DFT results

non-crystalline HfO2 with 6.7 surface OH groups per square nanometer, ZrCl4 adsorbed on a full inhibitor layer of butanethiol (bound by BuSH + OH* → C4H9S* + H2O; 3.3 per nm²), lateral cell area 1.19 nm², under 10 Pa of gas by transition-state theory on rev-vdW-DF2//r2SCAN+rVV10 (remark: not checked against measurements; one patch of a glass that a learned potential made; with estimated vibrations) -> log₁₀ of the equilibrium fractional surface coverage of the undissociated molecule at 250 °C, reactions excluded -2.4
amorphous Si3N4 with 4.3 F and 4.3 NH per nm², reaction Ru(dmbd)(CO)3 → Ru(dmbd)(CO)2* + CO (Ru(dmbd)(CO)3 = tricarbonyl(2,3-dimethylbutadiene)ruthenium), 1.16 nm² cell, gas at 10 Pa by transition-state theory on HSE06-D3(BJ)//r2SCAN+rVV10 (remark: r2SCAN+rVV10 missed its lab check on sticking probabilities; a higher saddle may lie on the way; an unconfirmed saddle; an upper limit; its edge-sharing tetrahedra may be unusually reactive; one patch of a glass that a learned potential made; the slab has a lower form) -> Arrhenius activation energy of the reaction from the adsorbed state at 250 °C 1.75 eV, common logarithm of the forward reaction rate coefficient (per second, from the adsorbed state) at 250 °C -3.5, log10 γ (γ = reaction probability per collision) at 250 °C -13.8
amorphous Al2O3 with 7.2 F per nm², reaction F* + Hf(MeCp)2Me(OMe) → OMe* + Hf(MeCp)2MeF (Hf(MeCp)2Me(OMe) = methoxo(methyl)bis(methylcyclopentadienyl)hafnium), 2.22 nm² cell, gas at 10 Pa by transition-state theory on r2SCAN+rVV10 (remark: not checked against measurements; one patch of a glass that a learned potential made; the slab has a lower form) -> Arrhenius activation energy for product desorption into the gas phase at 250 °C 1.21 eV, log10(ν_des / s⁻¹) of the gaseous product at 250 °C 19.2, log10(k_des/s⁻¹) of the gaseous product at 250 °C 7.6
a-MoO3 with 4.1 OH/nm² (Mo native oxide model), reaction O-H* + HfCl4 → O-HfCl3* + HCl at a full inhibitor layer of ethanol (bound by EtOH + OH* → C2H5O* + H2O; 3.4 per nm²), less one molecule per cell,, simulation cell cross-section 1.46 nm² by r2SCAN+rVV10 (remark: not checked against measurements; one patch of a glass that a learned potential made) -> reaction energy including product desorption, relative to the separated reactants -0.01 eV
bare W(110), reaction AlEt3 → AlEt2* + Et* (AlEt3 = triethylaluminium) at a full inhibitor layer of aniline (bound by aniline → C6H6N* + ½ H2; 2.7 per nm²), less one molecule per cell,, 1.48 nm² cell, gas at 10 Pa by transition-state theory on r2SCAN+rVV10 (remark: not checked against measurements; the product can fall back, so it assumes a further step that takes 1 s; with estimated vibrations) -> base-10 logarithm of the per-site net rate in s⁻¹ at 150 °C, assuming no competing reactions 2.3, base-10 logarithm of the per-site net rate in s⁻¹ at 250 °C, assuming no competing reactions 2.0, base-10 logarithm of the per-site net rate in s⁻¹ at 350 °C, assuming no competing reactions 1.8
hydroxylated m-ZrO2(-111) with 4.5 bridging OH/nm², MoCl5 adsorbed on a full inhibitor layer of ethanol (bound by EtOH + OH* → C2H5O* + H2O; 4.5 per nm²), less one molecule per cell,, simulation cell cross-section 1.33 nm² by transition-state theory on rev-vdW-DF2//r2SCAN+rVV10 (remark: not checked against measurements; with estimated vibrations) -> activation energy for molecular desorption from the Arrhenius equation at 400 °C 1.36 eV, log10 of the first-order rate constant for molecular desorption in s⁻¹ at 250 °C 4.6, log10 of the first-order rate constant for molecular desorption in s⁻¹ at 400 °C 7.6, log10 of the first-order rate constant for molecular desorption in s⁻¹ at 550 °C 9.4
amorphous TiO2 with 4.1 OH per nm², carrying the product of O-H* + MoCp2H2 → O-MoH(C5H5)2* + H2, reaction MoH(C5H5)2* + H2 → MoH2(C5H5)2* + H* (with that H on an atom that held the fragment, and then MoC10H12 leaves to the gas), 1.46 nm² cell, gas at 10 Pa by transition-state theory on rev-vdW-DF2//r2SCAN+rVV10 (remark: not checked against measurements; one patch of a glass that a learned potential made; with estimated vibrations) -> Arrhenius activation energy for product desorption into the gas phase at 250 °C 0.97 eV, log10(k_des/s⁻¹) of the gaseous product at 250 °C 8.7
non-crystalline SiO2 with 4.1 surface OH groups per square nanometer, trihydrido(trimethylamine)aluminium adsorbed on a full inhibitor layer of (dimethylamino)trimethylsilane (bound by SiMe3(NMe2) + H* → SiC3H9* + C2H7N; 2.8 per nm²), less one molecule per cell,, lateral cell area 1.45 nm², under 10 Pa of gas by transition-state theory on rev-vdW-DF2//r2SCAN+rVV10 (remark: not checked against measurements; one patch of a glass that a learned potential made; the slab has a lower form; with estimated vibrations) -> log₁₀ of the equilibrium fractional surface coverage of the undissociated molecule at 250 °C, reactions excluded -7.4
Si(100)-2×1 fully covered by H–Si–Si–NH2 dimers with the same orientation along the row, reaction MoCl5 → MoCl5* (in which the surface's Si-Si bond parts), simulation cell cross-section 1.18 nm² by optB88-vdW//r2SCAN+rVV10 (remark: r2SCAN+rVV10 missed its lab check on barriers) -> ΔE‡ relative to the separated reactants -0.43 eV
bare Mo(110) vs. GaN(0001) with θ(OH) = 0.75 and θ(H2O) = 0.25 per top Ga atom, initial uptake of MoCl5 with no inhibitor, precursor partial pressure 10 Pa by transition-state theory on rev-vdW-DF2//r2SCAN+rVV10 (no better than guessing on published processes) (remark: this method missed its lab check on sticking probabilities; first steps on ideal surfaces, not a film's selectivity; the limits are for a further step that takes 1 s or no time; the slab has a lower form; this approach missed its lab check on selectivity; uptake on GaN is rough; uptake on Mo(110) may be too high) -> lower bound on the orders of magnitude by which uptake is faster on Mo(110) than on GaN at 250 °C 0.0, upper limit of log10 of the uptake rate on Mo(110) over that on GaN at 250 °C 2.1
bare Pt(111), reaction Ru(tmm)(CO)3 → C7H5O3Ru* + H* (by C-H scission; Ru(tmm)(CO)3 = tricarbonyl(trimethylenemethane)ruthenium) at a full inhibitor layer of butanal (bound by butanal → C4H7O* + ½ H2; 5.4 per nm²), 1.67 nm² cell by optB88-vdW//r2SCAN+rVV10 (remark: not checked against measurements; the inhibitors move aside, over an unknown barrier; the reference layer relaxed to a lower form) -> reaction energy to the adsorbed products, relative to the separated reactants 2.32 eV
amorphous InGaZnO4 with 6.9 OH per nm², reaction MoF6 → MoF5* + F* (with one of the surface's O pulled off it and onto the Mo), 1.16 nm² cell by ωB97M-V//r2SCAN+rVV10 (remark: r2SCAN+rVV10 missed its lab check on barriers; an approximate top, which may be no true saddle; one patch of a glass that a learned potential made; other bonds change too; the saddle covers only part of the step; the saddle may be that of another motion; the slab has a lower form) -> ΔE‡ relative to the separated reactants -2.34 eV